{"compound": "Ni substituting for Al at the Σ9 (221)[1-10] symmetric tilt grain boundary in CsCl-type RuAl", "system": "3.75 solute atoms per nm²", "method": "r²SCAN + Landauer transport", "remark": "this method missed its lab check on pure metals' clean boundaries; may not be converged", "solute-induced increase in specific grain boundary resistance [fΩ m²]": 0.446, "Sharvin-corrected specific resistance [fΩ m²]": 1.30, "average reflection probability R [%]": 64.1, "Landauer–Büttiker conductance per unit area [×10¹⁵ S/m²]": 0.4946}